When NiRh2Y2 (space group Immm) is calculated with r2SCAN meta-GGA, the Y 4d partial density of states at the Fermi level per eV per Y atom is 0.28, the Ni 3d partial density of states at the Fermi level per eV per Ni atom is 0.65 and the Rh 4d partial density of states at the Fermi level per eV per Rh atom is 0.37.
We ran r2SCAN meta-GGA on AgBiO5V (space group C2/c) and found that its Ag 4d partial density of states at the Fermi level per eV per Ag atom is 0.036, its Bi 6s partial density of states at the Fermi level per eV per Bi atom is 0.094, its Bi 6p partial density of states at the Fermi level per eV per Bi atom is 0.016, its V 3d partial density of states at the Fermi level per eV per V atom is 0.046 and its O 2p partial density of states at the Fermi level per eV per O atom is 0.044.